## gaseous Ru(PhEt)(dmbd), name: (2,3-dimethylbutadiene)(ethylbenzene)ruthenium
ωB97M-V//ωB97X-D3(BJ) results
remark: not checked against measurements; the ion is at best metastable
adiabatic EA: -0.65 eV
anion vertical electron detachment energy (VEDE): 0.21 eV

## gaseous CoH(CO), name: carbonylhydridocobalt
B2GP-PLYP-D3(BJ)//ωB97X-D3(BJ) results
remark: not checked against measurements; the double hybrid and the other functionals disagree
adiabatic EA: 0.31 eV
anion vertical electron detachment energy (VEDE): 0.46 eV